According to HSE06, orthorhombic InAl3P3Sb (Pmm2) (on the lattice of GaAl3P3Sb) has a calculated band-gap energy of 1.4 eV.
At the PBEsol level, Ba4MgSe5 (R-3m) shows a calculated band-gap energy of 1.7 eV.
At the r²SCANh level, hexagonal SrAl2P2 (P63/mmc) shows a calculated band-gap energy of 0.8 eV.
At the HSE06 level, tetragonal CsCaP (P4/nmm) (+1% biaxial strain in the (001) plane) shows a calculated band-gap energy of 2.3 eV.